Simulation summary

At the rev-vdW-DF2 level, SiH3Cl adsorbed on bare Cu(111) (coverage 1.14 per nm², intact) (remark: at best metastable, as a reacted form is lower in r2SCAN+rVV10) shows a shortest Si-Cu bond length between adsorbate and surface of 2.36 Å.